Relaxed structures from a DFT study of Te on As's site at the Ga core of the Frank partial of vacancy type in GaAs (F-43m)

They can include metastable forms and reference structures, such as a clean host or a free molecule. Learned potentials proposed many of the starting structures, and made any amorphous part.

The defect in the dipole's cell (As307Ga308Te, net moment 1 μB), relaxed in r2SCAN:
616
Lattice="21.3215 -21.2769 -1.8854 20.0624 21.2769 1.9412 0 0 16.0337" pbc="T T T"
As 23.973 -11.875 0.049
Ga 26.293 -11.043 0.028
As 26.292 -8.583 0.031
Ga 28.538 -7.617 0.004
As 33.07 -7.475 0.029
Ga 7.864 -6.636 0.043
Ga 35.283 -6.312 0.038
As 28.514 -5.207 0.02
Ga 24.008 -4.544 0.04
As 7.913 -4.169 0.033
Ga 30.557 -3.878 0.016
As 35.306 -3.781 0.013
Ga 10.277 -3.615 -0.034
Ga 3.357 -2.957 0.029
As 24.086 -2.109 0.038
Ga 26.347 -1.226 0.012
As 3.499 -0.473 0.042
As 37.749 -0.359 0.037
As 19.111 -18.328 0.09
Ga 21.505 -17.574 0.092
As 21.587 -15.112 0.071
Ga 23.947 -14.338 0.06
Ga 16.949 -14.096 0.076
As 17.002 -11.633 0.069
Ga 19.35 -10.947 0.064
Ga 12.428 -10.398 0.077
As 19.38 -8.498 0.061
As 12.446 -7.946 0.088
Ga 21.703 -7.755 0.052
Ga 14.814 -7.388 0.058
As 21.708 -5.31 0.052
As 14.847 -4.959 0.059
Ga 17.192 -4.328 0.066
Ga 37.655 -2.864 0.055
As 17.241 -1.91 0.088
Ga 29.515 -1.709 0.059
Ga 19.554 -1.174 0.067
Ga 12.697 -0.598 0.092
Ga 14.951 2.114 0.214
As 12.597 1.734 0.865
Ga 9.477 7.56 1.792
As 7.364 6.177 1.937
As 14.089 7.648 1.923
As 9.535 10.018 1.875
As 16.309 11.016 1.948
Ga 11.688 11.314 1.91
Ga 27.465 -14.298 2.034
As 27.474 -11.796 2.039
Ga 29.686 -10.641 2.015
As 29.746 -8.182 2.031
Ga 25.154 -7.766 2.039
Ga 31.877 -6.848 2.042
As 25.152 -5.314 2.041
Ga 27.411 -4.387 2.026
As 31.843 -4.349 2.038
As 4.503 -3.838 2.032
Ga 34.065 -3.253 2.049
Ga 6.892 -3.169 2.039
As 27.712 -1.951 2.029
Ga 22.984 -1.247 2.047
As 7.166 -0.662 2.029
Te 34.037 -0.317 2.04
Ga 4.816 0.314 2.023
Ga 38.968 0.473 2.05
Ga 31.642 1.149 2.03
As 22.984 1.179 2.045
Ga 25.289 1.955 2.033
As 4.973 2.815 2.008
Ga 7.383 3.602 2.014
As 32.136 3.553 2.02
Ga 34.543 4.033 2.023
As 25.297 4.362 2.024
As 18.535 4.52 2.044
Ga 27.64 4.932 2.02
Ga 20.821 5.302 2.026
As 34.651 6.52 2.012
As 27.72 7.364 2.005
As 20.843 7.741 1.994
Ga 30.094 7.878 2.007
Ga 23.155 8.48 1.997
Ga 16.333 8.573 1.964
As 30.122 10.329 1.999
As 23.186 10.923 1.983
Ga 25.524 11.606 1.989
Ga 18.611 11.859 1.965
As 25.562 14.052 1.978
As 18.639 14.318 1.954
Ga 20.979 15.101 1.967
As 21.048 17.562 1.958
As 22.684 -18.406 2.101
Ga 17.962 -17.469 2.1
As 25.122 -15.151 2.066
As 18.069 -14.997 2.082
Ga 20.434 -14.269 2.078
As 20.484 -11.808 2.067
As 13.548 -11.33 2.069
Ga 22.822 -11.043 2.056
Ga 15.9 -10.711 2.073
As 22.844 -8.586 2.053
As 15.923 -8.263 2.073
As 8.957 -7.565 2.054
Ga 18.271 -7.621 2.066
Ga 11.307 -6.961 2.062
As 18.295 -5.185 2.07
As 11.324 -4.482 2.066
Ga 20.608 -4.455 2.059
Ga 13.732 -4.115 2.065
As 20.681 -2.018 2.061
As 13.704 -1.722 2.072
Ga 16.079 -1.076 2.08
As 16.253 1.314 2.091
Ga 18.518 2.091 2.061
Ga 13.988 5.253 2.127
As 11.566 4.742 2.526
As 12.743 1.492 3.382
As 10.85 6.876 3.67
Ga 12.896 8.269 3.908
As 12.893 10.703 3.925
As 15.154 14.234 3.944
As 17.512 17.593 3.948
As 19.974 20.877 3.947
Ga 26.281 -11.043 4.045
As 26.283 -8.582 4.047
As 12.448 -7.934 4.043
Ga 28.515 -7.585 4.032
As 33.076 -7.488 4.048
As 28.5 -5.185 4.039
Ga 24.012 -4.545 4.049
Ga 3.356 -2.961 4.029
Ga 29.513 -1.707 4.001
As 3.501 -0.477 4
Ga 1.169 0.399 3.996
As 26.387 1.149 4.048
Ga 21.855 2.018 4.05
Ga 15.036 2.11 4.026
As 8.557 2.609 4.043
Ga 3.756 3.649 3.994
As 28.726 4.119 4.047
As 21.911 4.452 4.038
Ga 24.216 5.193 4.044
Ga 17.427 5.341 4.047
As 31.204 6.964 4.022
Ga 33.572 7.49 4.021
As 24.268 7.622 4.002
As 17.436 7.774 3.989
Ga 26.606 8.279 3.989
Ga 19.73 8.582 3.999
As 26.639 10.712 3.987
As 19.747 11.031 3.976
Ga 29.012 11.256 4
Ga 15.133 11.753 3.953
Ga 22.072 11.794 3.984
As 22.119 14.251 3.973
Ga 24.472 14.967 3.983
Ga 17.469 15.118 3.957
Ga 19.881 18.399 3.957
As 19.116 -18.339 4.106
Ga 21.505 -17.579 4.107
As 21.586 -15.117 4.085
Ga 23.945 -14.343 4.074
Ga 16.948 -14.096 4.086
As 23.965 -11.878 4.062
As 17.003 -11.634 4.075
Ga 19.351 -10.946 4.072
Ga 12.434 -10.385 4.059
As 19.382 -8.498 4.069
Ga 21.705 -7.756 4.059
Ga 14.813 -7.368 4.083
Ga 7.859 -6.637 4.059
Ga 35.285 -6.316 4.073
As 21.712 -5.311 4.06
As 14.838 -4.933 4.093
Ga 17.188 -4.324 4.076
As 7.901 -4.17 4.063
Ga 30.554 -3.876 4.057
As 35.307 -3.784 4.087
Ga 37.655 -2.864 4.064
As 24.088 -2.111 4.053
As 17.242 -1.907 4.066
Ga 19.553 -1.167 4.056
Ga 26.35 -1.233 4.056
Ga 12.703 -0.791 4.132
As 37.749 -0.359 4.064
Ga 8.245 0.108 4.147
As 30.505 0.499 4.074
As 19.558 1.263 4.091
As 35.632 3.092 4.05
As 15.167 4.502 4.089
Ga 31.104 4.518 4.057
Ga 10.269 -3.644 4.172
Ga 35.465 0.592 4.2
Ga 11.034 3.092 4.246
As 10.348 -1.229 4.813
Ga 28.588 1.835 4.821
Ga 9.562 7.322 5.791
As 9.599 9.871 5.837
As 7.351 6.141 5.902
As 13.993 7.521 5.943
Ga 11.688 11.292 5.93
Ga 27.499 -14.316 6.048
As 27.491 -11.808 6.037
Ga 29.718 -10.673 5.959
As 29.773 -8.193 6.007
Ga 31.89 -6.797 6.041
Ga 27.41 -4.378 6.047
As 31.892 -4.277 6.05
As 4.469 -3.852 6.041
As 27.746 -1.949 6.044
Ga 4.669 0.335 6.028
Ga 31.94 0.908 6.049
Ga 25.214 1.914 6.043
As 4.955 2.817 5.998
As 32.153 3.436 6.03
Ga 7.38 3.596 6.017
As 25.337 4.342 6.031
Ga 27.663 5.067 6.029
Ga 20.804 5.291 6.043
As 34.65 6.53 6.03
As 27.705 7.463 6.014
As 20.854 7.733 5.999
Ga 30.097 7.9 6.022
Ga 16.247 8.507 5.984
Ga 23.164 8.481 6.004
As 30.129 10.348 6.009
As 23.187 10.921 5.99
As 16.284 10.971 5.965
Ga 25.529 11.587 5.997
Ga 18.59 11.837 5.977
As 25.561 14.038 5.99
As 18.629 14.302 5.965
Ga 20.97 15.093 5.973
As 21.045 17.557 5.963
As 22.696 -18.405 6.115
Ga 17.941 -17.48 6.104
As 25.14 -15.151 6.076
As 18.063 -15.003 6.09
Ga 20.425 -14.272 6.086
As 20.48 -11.81 6.077
As 13.536 -11.306 6.078
Ga 22.817 -11.042 6.067
Ga 15.898 -10.723 6.079
As 22.842 -8.584 6.064
As 15.925 -8.281 6.076
Ga 25.151 -7.761 6.052
As 8.971 -7.571 6.063
Ga 18.269 -7.625 6.074
Ga 11.356 -7.089 6.075
As 25.152 -5.31 6.054
As 18.291 -5.192 6.076
As 11.409 -4.664 6.082
Ga 20.604 -4.461 6.065
Ga 13.744 -4.011 6.099
Ga 6.836 -3.168 6.061
Ga 34.063 -2.968 6.065
As 20.654 -2.027 6.067
As 13.852 -1.569 6.14
Ga 22.961 -1.259 6.056
Ga 16.2 -1.034 6.087
As 6.922 -0.644 6.08
As 34.125 -0.328 6.078
Ga 38.988 0.457 6.076
As 22.937 1.168 6.052
As 16.053 1.367 6.132
Ga 18.383 2.107 6.079
Ga 34.523 4.051 6.055
As 18.506 4.532 6.071
Ga 13.894 5.073 6.075
As 12.108 3.431 6.383
As 10.376 -1.188 7.341
Ga 28.604 1.835 7.29
As 10.706 6.863 7.849
Ga 12.826 8.197 7.94
As 12.878 10.657 7.94
Ga 26.293 -11.042 8.046
As 26.294 -8.582 8.049
Ga 28.541 -7.613 8.027
As 28.518 -5.204 8.039
As 7.913 -4.168 8.05
Ga 10.278 -3.615 7.983
Ga 3.357 -2.958 8.047
Ga 26.357 -1.228 8.042
Ga 8.321 0.208 7.966
Ga 1.172 0.399 8.039
As 30.536 0.507 8.038
As 26.391 1.153 8.037
As 8.589 2.817 8.04
As 35.621 3.056 8.043
Ga 3.776 3.65 8.005
As 28.731 4.131 8.016
As 21.919 4.45 8.041
Ga 31.117 4.494 8.024
Ga 24.22 5.192 8.017
As 31.207 6.95 8.019
Ga 33.566 7.51 8.028
As 24.265 7.622 8.014
As 17.446 7.774 7.985
Ga 26.603 8.278 8.034
Ga 19.738 8.58 7.993
As 26.636 10.709 8.013
As 19.748 11.028 7.982
Ga 29.006 11.255 8.013
Ga 15.113 11.74 7.964
Ga 22.071 11.79 7.991
As 15.153 14.225 7.966
As 22.11 14.245 7.981
Ga 24.459 14.957 7.987
Ga 17.467 15.122 7.967
As 17.511 17.597 7.961
Ga 19.885 18.4 7.967
As 20.009 20.878 7.961
As 19.11 -18.339 8.107
Ga 21.499 -17.576 8.109
As 21.586 -15.114 8.088
Ga 23.946 -14.338 8.077
Ga 16.947 -14.093 8.093
As 23.973 -11.875 8.066
As 17.003 -11.631 8.086
Ga 19.35 -10.945 8.081
Ga 12.426 -10.395 8.093
As 19.381 -8.497 8.078
As 12.445 -7.944 8.105
Ga 21.703 -7.754 8.069
As 33.071 -7.459 8.051
Ga 14.814 -7.387 8.075
Ga 7.863 -6.634 8.06
Ga 35.273 -6.27 8.072
As 21.709 -5.309 8.069
As 14.847 -4.958 8.076
Ga 24.009 -4.543 8.058
Ga 17.191 -4.327 8.082
Ga 30.561 -3.874 8.055
As 35.288 -3.738 8.069
Ga 37.643 -2.849 8.075
As 24.093 -2.109 8.055
As 17.241 -1.91 8.105
Ga 29.54 -1.695 8.052
Ga 19.554 -1.174 8.085
Ga 12.697 -0.598 8.109
As 3.503 -0.474 8.06
As 37.716 -0.351 8.068
Ga 35.37 0.527 8.082
As 19.563 1.256 8.053
Ga 21.857 2.016 8.057
Ga 10.713 4.361 8.149
As 15.108 4.517 8.118
Ga 17.383 5.344 8.08
Ga 14.95 2.114 8.231
As 12.596 1.734 8.882
Ga 9.477 7.563 9.81
As 14.091 7.647 9.943
As 9.536 10.023 9.893
Ga 11.686 11.327 9.931
Ga 29.689 -10.627 10.032
As 29.763 -8.164 10.048
Ga 27.414 -4.384 10.043
As 4.504 -3.839 10.05
As 27.73 -1.951 10.046
As 7.169 -0.662 10.046
Ga 4.819 0.314 10.04
Ga 31.876 1.005 10.047
Ga 25.288 1.953 10.05
As 4.974 2.815 10.025
As 32.157 3.486 10.037
Ga 7.383 3.603 10.031
Ga 34.539 4.047 10.04
As 25.297 4.361 10.04
Ga 27.639 4.936 10.037
Ga 20.82 5.302 10.043
As 7.365 6.178 9.954
As 34.651 6.53 10.029
As 27.719 7.367 10.022
As 20.843 7.741 10.011
Ga 30.096 7.873 10.024
Ga 23.155 8.481 10.014
Ga 16.334 8.572 9.984
As 30.122 10.327 10.016
As 23.186 10.923 9.999
As 16.311 11.014 9.971
Ga 25.524 11.607 10.006
Ga 18.612 11.86 9.983
As 25.562 14.053 9.995
As 18.64 14.318 9.974
Ga 20.979 15.101 9.984
As 21.048 17.561 9.977
As 22.685 -18.406 10.115
Ga 17.943 -17.481 10.107
As 25.123 -15.15 10.083
As 18.066 -15.005 10.095
Ga 20.429 -14.273 10.093
Ga 27.466 -14.295 10.051
As 20.483 -11.81 10.083
As 27.478 -11.792 10.055
As 13.546 -11.326 10.086
Ga 22.821 -11.044 10.072
Ga 15.9 -10.71 10.089
As 22.844 -8.586 10.07
As 15.923 -8.262 10.09
Ga 25.155 -7.765 10.056
As 8.957 -7.564 10.07
Ga 18.27 -7.62 10.083
Ga 11.306 -6.961 10.079
Ga 31.89 -6.789 10.059
As 25.155 -5.313 10.058
As 18.295 -5.185 10.087
As 11.324 -4.481 10.084
Ga 20.608 -4.454 10.076
As 31.896 -4.277 10.055
Ga 13.732 -4.115 10.082
Ga 6.892 -3.169 10.056
Ga 34.054 -2.938 10.064
As 20.684 -2.018 10.078
As 13.703 -1.722 10.089
Ga 22.987 -1.248 10.064
Ga 16.078 -1.077 10.097
As 34.066 -0.3 10.057
Ga 38.961 0.458 10.067
As 22.982 1.179 10.061
As 16.252 1.314 10.107
Ga 18.517 2.091 10.078
As 18.535 4.519 10.06
Ga 13.988 5.252 10.146
As 11.566 4.743 10.545
As 12.743 1.492 11.399
As 10.851 6.879 11.687
Ga 12.896 8.272 11.925
As 12.893 10.707 11.941
Ga 28.518 -7.582 12.043
Ga 3.356 -2.961 12.045
Ga 29.537 -1.693 12.043
As 3.504 -0.478 12.016
Ga 1.172 0.398 12.008
Ga 35.369 0.529 12.032
Ga 15.036 2.109 12.043
As 35.621 3.059 12.043
Ga 3.756 3.65 12.01
Ga 31.117 4.492 12.048
As 31.207 6.948 12.032
Ga 33.57 7.496 12.031
As 24.268 7.623 12.018
As 17.438 7.771 12.006
Ga 26.604 8.281 12.004
Ga 19.731 8.582 12.016
As 26.639 10.713 12.004
As 19.748 11.031 11.993
Ga 29.012 11.257 12.014
Ga 15.131 11.763 11.97
Ga 22.073 11.794 12.001
As 15.151 14.244 11.961
As 22.12 14.25 11.991
Ga 24.473 14.967 12
Ga 17.467 15.126 11.974
As 17.506 17.598 11.965
Ga 19.875 18.399 11.974
As 19.974 20.876 11.964
As 19.116 -18.338 12.112
Ga 21.505 -17.579 12.12
As 21.586 -15.116 12.1
Ga 23.945 -14.342 12.09
Ga 16.948 -14.096 12.095
As 23.966 -11.877 12.079
As 17.004 -11.634 12.09
Ga 26.281 -11.041 12.06
Ga 19.351 -10.946 12.087
Ga 12.434 -10.385 12.076
As 26.286 -8.58 12.062
As 19.382 -8.497 12.085
As 12.448 -7.934 12.061
Ga 21.705 -7.755 12.075
As 33.077 -7.472 12.059
Ga 14.812 -7.368 12.1
Ga 7.859 -6.637 12.076
Ga 35.275 -6.273 12.072
As 21.712 -5.311 12.077
As 28.505 -5.182 12.054
As 14.838 -4.933 12.109
Ga 24.012 -4.544 12.064
Ga 17.188 -4.325 12.092
As 7.901 -4.17 12.08
Ga 30.559 -3.872 12.052
As 35.288 -3.74 12.063
Ga 37.642 -2.849 12.077
As 24.095 -2.111 12.069
As 17.241 -1.907 12.082
Ga 19.553 -1.167 12.071
Ga 26.361 -1.236 12.059
Ga 12.703 -0.791 12.149
As 37.715 -0.35 12.067
As 30.537 0.507 12.056
As 26.39 1.147 12.06
As 19.556 1.262 12.107
Ga 21.853 2.019 12.065
As 8.558 2.61 12.06
As 28.731 4.125 12.057
As 15.168 4.5 12.106
As 21.91 4.452 12.054
Ga 24.215 5.194 12.059
Ga 17.428 5.338 12.064
Ga 10.269 -3.644 12.19
Ga 8.246 0.108 12.165
Ga 11.034 3.092 12.264
As 10.348 -1.229 12.831
Ga 28.604 1.833 12.8
Ga 9.561 7.326 13.807
As 7.351 6.143 13.918
As 9.6 9.876 13.852
Ga 11.686 11.305 13.942
Ga 29.718 -10.673 13.975
As 29.773 -8.193 14.021
As 34.125 -0.328 14.036
Ga 4.669 0.336 14.045
Ga 31.94 0.908 14.048
As 4.955 2.818 14.014
As 32.153 3.437 14.046
Ga 7.38 3.596 14.033
Ga 34.523 4.051 14.03
As 25.337 4.342 14.044
Ga 27.663 5.067 14.038
As 34.65 6.53 14.037
As 13.994 7.52 13.958
As 27.705 7.463 14.028
As 20.855 7.732 14.017
Ga 30.097 7.9 14.025
Ga 16.248 8.506 13.999
Ga 23.165 8.481 14.021
As 30.129 10.348 14.022
As 23.187 10.921 14.007
As 16.286 10.969 13.976
Ga 25.529 11.587 14.014
Ga 18.591 11.838 13.993
As 25.562 14.038 14.008
As 18.63 14.303 13.98
Ga 20.971 15.093 13.989
As 21.045 17.556 13.978
As 22.695 -18.404 14.129
Ga 17.96 -17.467 14.111
As 25.14 -15.151 14.092
As 18.067 -14.994 14.104
Ga 20.43 -14.268 14.101
Ga 27.499 -14.316 14.064
As 20.482 -11.807 14.093
As 27.491 -11.808 14.052
As 13.537 -11.31 14.094
Ga 22.818 -11.04 14.083
Ga 15.899 -10.724 14.095
As 22.842 -8.583 14.08
As 15.925 -8.282 14.092
Ga 25.151 -7.761 14.067
As 8.971 -7.572 14.079
Ga 18.269 -7.626 14.091
Ga 11.356 -7.089 14.093
Ga 31.89 -6.797 14.055
As 25.152 -5.31 14.069
As 18.29 -5.193 14.093
As 11.409 -4.664 14.099
Ga 20.603 -4.461 14.081
Ga 27.41 -4.378 14.061
As 31.892 -4.278 14.056
Ga 13.743 -4.011 14.116
As 4.469 -3.852 14.058
Ga 6.836 -3.169 14.078
Ga 34.063 -2.968 14.06
As 20.653 -2.027 14.083
As 27.746 -1.949 14.065
Ga 22.961 -1.259 14.069
Ga 16.2 -1.035 14.103
As 6.922 -0.644 14.098
Ga 38.988 0.457 14.058
As 22.936 1.168 14.066
As 16.053 1.366 14.149
Ga 25.214 1.914 14.052
Ga 18.384 2.106 14.096
As 18.507 4.531 14.088
Ga 13.894 5.071 14.092
Ga 20.804 5.29 14.06
As 13.852 -1.569 14.157
As 12.108 3.43 14.4
Ga 28.588 1.838 15.268
As 10.376 -1.188 15.359
Ga 35.465 0.591 15.915
As 10.706 6.863 15.863
As 12.878 10.657 15.949
Ga 8.321 0.208 15.983
As 30.502 0.499 16.02
As 26.387 1.155 16.049
As 35.632 3.091 16.036
Ga 3.777 3.65 16.021
As 28.725 4.126 16.026
Ga 31.104 4.519 16.015
Ga 24.222 5.192 16.032
As 31.203 6.966 16.029
Ga 33.568 7.504 16.038
As 24.266 7.621 16.031
As 17.446 7.774 16
Ga 12.826 8.198 15.953
Ga 26.604 8.276 16.05
Ga 19.738 8.579 16.01
As 26.636 10.708 16.03
As 19.748 11.028 15.998
Ga 29.006 11.253 16.027
Ga 15.113 11.74 15.969
Ga 22.071 11.79 16.008
As 15.153 14.225 15.956
As 22.111 14.244 15.998
Ga 24.459 14.957 16.004
Ga 17.467 15.122 15.979
As 17.511 17.597 15.968
Ga 19.885 18.401 15.981
As 20.009 20.878 15.968
Ga 1.169 0.401 16.05
As 19.564 1.256 16.07
Ga 21.859 2.016 16.072
As 8.589 2.817 16.056
As 21.92 4.449 16.058
As 15.109 4.517 16.134
Ga 17.383 5.343 16.097
Ga 10.713 4.361 16.164
